First-principles data

Within HISS+SOC, Ca2SnTe3 [Immm] (uniaxial strain ε = -1% along [010]) is found to have a computed Eg^dir of 1.613 eV.

Within B3PW91, SnSi5 [Imm2] (uniaxial strain ε = -1.5% along [001]) is found to have a computed Eg^dir of 1.587 eV.

Within DFT (PBEsol), NaCuC2 [P4/mmm] (+2% (110) biaxial strain) is found to have a computed Eg^dir of 1.044 eV.

Cd3ZnS3Te [R3m] was studied in evGW0@r2SCAN, where its computed Eg^dir equals 1.792 eV.

Within CAM-B3LYP, zinc silicon nitride [R3m] (at a pressure of 9 GPa) is found to have a computed Eg^dir of 5.644 eV.

Within hybrid DFT (HSE06), Au2MgSiSe2Te2 [C2] is found to have a computed Eg^dir of 2.348 eV.

FrNa2AsO4 [I-42m] was studied in r2SCAN+D3(BJ), where its computed Eg^dir equals 3.768 eV.

Within DFT (LDA), GeSiO4 [I-4] (on the lattice of SnSiO4) is found to have a computed Eg^dir of 4.171 eV.

InGa2AlP4 [P3m1] was studied in DFT (LDA), where its computed Eg^dir equals 0.897 eV.

Within hybrid DFT (HSE06), Na2ZnSiS2Se2 [Fmm2] (under biaxial strain of +2.4% in the (010) plane, other dimensions fixed) is found to have a computed Eg^dir of 2.487 eV.

When unstrained GaAs (zincblende, F-43m) is measured, the band gap is 1.43 eV. wurtzite gallium arsenide (-1% (11-20) biaxial strain) was studied in MS2, where its computed Eg^dir equals 0.920 eV.

Au3NbSe2Te2 [Cmm2] was studied in hybrid DFT (HSE06), where its computed Eg^dir equals 1.928 eV.